Calculated properties

Ga on Al's site near the interface of amorphous Al2O3 on amorphous InGaZnO4 (0.4 Å into the amorphous Al2O3 from interface 2, at a site bonded to 4 O, Fermi level at the VBM of amorphous InGaZnO4, against α-Ga and fcc Al) was studied in r2SCAN (remark: one site in one model; not checked against measurements), where its formation energy (q = 0) equals 3.09 eV. Within transition-state theory on r²SCAN+rVV10, one F atom on free-standing graphene with a divacancy whose 4 rim atoms are replaced by N (remark: not checked against measurements; the atom probably desorbs more easily than it passes; rough, by a factor of ten or more; no tunnelling) is found to have a decadic logarithm of the rate coefficient in s⁻¹ for surmounting the through-sheet barrier from the landing site at 25 °C of -22.5, a lg A for crossing the sheet from the landing state, 25 °C, A in s⁻¹ of 12.3, a decadic logarithm of the rate coefficient in s⁻¹ for surmounting the through-sheet barrier from the landing site at 400 °C of -3.0 and a lg A for crossing the sheet from the landing state, 400 °C, A in s⁻¹ of 12.4.